Simulation summary

[r²SCAN] orthorhombic Hg2CuTe3(100) surface (space group Imm2, No. 44), slab: large: E_ads(H) from r2SCAN = -0.07 eV, E_ads(S) from r2SCAN = 0.05 eV, hydrogen adsorption energy minus sulfur adsorption energy with the r2SCAN meta-GGA functional = -0.12 eV
[r²SCAN] Ti8N5 (space group P-4m2): E_ads(H) from r2SCAN = -0.87 eV, r²SCAN adsorption energy of OH = -2.182 eV, r2SCAN adsorption energy of H relative to that of OH = 1.32 eV